* splitting of surface-bound CH3OH into surface-bound CH3O and H on the ruthenium (0001) surface already carrying 1.3 cyclopentadienyl ligands per square nanometer, 1.59 nm² cell: harmonic transition-state theory on r2SCAN+rVV10//rev-vdW-DF2 (remark: the same calculation in rev-vdW-DF2 missed its lab check on clean surfaces' barriers) log10 of the forward rate constant in s⁻¹ at 200 °C 7.9, log10 of the forward rate constant in s⁻¹ at 300 °C 8.8, log10 of the forward rate constant in s⁻¹ at 400 °C 9.4, log10 kb (s⁻¹ per site, unit coverages) at 300 °C 2.0
* reaction RhCp(CO)2* → Rh(cyclo[CCHCHCHCH])(CO)2* + H* on Rh(100): harmonic transition-state theory on optB88-vdW//rev-vdW-DF2 (remark: the same calculation in rev-vdW-DF2 missed its lab check on barriers; an adsorbate's ring lies on the surface, and has nearly left its metal) log10 of the forward rate constant in s⁻¹ at 200 °C 8.6, log10 of the forward rate constant in s⁻¹ at 300 °C 9.4, log10 of the forward rate constant in s⁻¹ at 400 °C 10.0, log10 kb (s⁻¹ per site, unit coverages) at 300 °C 2.8
* dissociation of adsorbed SiH3OC(CH3)(CHC(CH3)(O)) into acac* and SiH3* on Ir(100), acac: acetylacetonate: harmonic transition-state theory on rev-vdW-DF2 (remark: this method missed its lab check on barriers; a lower, chelated state may have been missed; the path may rise further; it probably has a faster way to split; only an estimate, as no saddle converged; a reactant or product has no intact minimum; further bonds break past the saddle) log10 of the forward rate constant in s⁻¹ at 200 °C 11.6, log10 of the forward rate constant in s⁻¹ at 300 °C 11.7, log10 of the forward rate constant in s⁻¹ at 400 °C 11.8